DFT results

[PBEsol, harmonic] orthorhombic Sn2Th (Cmcm, orthorhombic), element: Sn: Sn RMS thermal displacement per Cartesian direction at 298 K from PBEsol = 0.090 angstrom